Simulation summary

Calculations on orthorhombic Ca2BN2H (Pnma) with r²SCAN yield a bulk modulus of 72 GPa.

Calculations on orthorhombic LaTaON2 (Pna21) with TASK yield a calculated excess of the least direct gap over the band gap in TASK of 0.02 eV.

With r²SCAN, we obtain for Be2Ge2As3P (C2) a calculated least direct gap of 1.36 eV.

Calculations on the (21-30) hexagonal Zr-Ag-Zn compound ZrAgZn surface (P63/mmc) with r²SCAN yield a surface energy of 1.72 J/m2.

Calculations on orthorhombic Dy2NCl3 (Pbcn) with a fit to the RPA's screening (on r²SCAN's bands) yield an inverse range of the screening of 1.30 Å⁻¹.

Calculations on cubic zinc gallium tin arsenide ZnGa6SnAs8 (F-43m) with r²SCAN+rVV10 yield a bulk modulus of 71 GPa.

Calculations on a silicon-for-aluminum substitution (SiAl) in rhombohedral BiAlO3 with a hydrogen-like model (on r²SCAN's band mass) (remark: a hydrogen-like estimate) yield a dopant donor level below the conduction-band bottom, by HSE06 of 0.00 eV and a defect's deepest level by HSE06, from the nearer band edge of 0.00 eV.

Calculations on the (102) tetragonal BaCuSeF surface (P4/nmm) with r²SCAN (remark: on (102), next to Cu and Se) yield an energy of H2's fragments side by side in r2SCAN of 1.63 eV.

With r²SCAN, we obtain for the (11-20) rhombohedral Mg3NiSbTe2 surface (R3m) (remark: on (11−20), next to Ni) a barrier to splitting adsorbed H2 in r2SCAN of 0.04 eV and a transition-state energy for splitting H2 in r2SCAN of -0.45 eV.

Calculations on monoclinic FeSb8(BF4)7F36 (Cm) with HSE06 yield a calculated band gap of 5.15 eV.

With r²SCAN, we obtain for an interstitial hydrogen atom (H_i) in half-Heusler TaCoSn a binding energy of one added H atom of -1.14 eV, a volume that one added H atom takes up of 2.9 Å³ and a change of the cell's net moment with one H atom added of 0.00 μB.

With r²SCAN, we obtain for KSrLaV2O8 (R3m) a formation energy of -3.00 eV/atom.

Calculations on an interstitial hydrogen atom (H_i) in tetragonal copper beryllium gallium telluride CuBe2GaTe4 (I-42m) with the study of a defect (r²SCAN+rVV10, against HSE06's band edges) yield a defect's formation energy in mid-gap, under the growth that favours it of 1.78 eV.

With the study of doping limits (r²SCAN, against HSE06's band edges), we obtain for BP (R3m) a p-type doping limit above the valence-band top of -0.99 eV and a n-type doping limit below the conduction-band bottom of -0.67 eV.

Calculations on cubic lanthanum bismuth oxide La3Bi5O12 (I213) with r²SCAN+U yield a volume of 17.7 Å³/atom.

Calculations on tetragonal zirconium iron cobalt boride Zr2FeCo5B2 (P4/mbm) with r²SCAN yield a volume of 11.5 Å³/atom.